Simulation summary

* orthorhombic InSbSe₃ (space group Cmc2₁, No. 36): r2SCAN+D3(BJ) hole effective mass m_h* harmonically averaged over directions 0.440 m₀
* Ca4InSb (space group P4/mmm), (101) surface, 12.9 Å film: DFT (PBEsol) CBM depth below vacuum 1.13 eV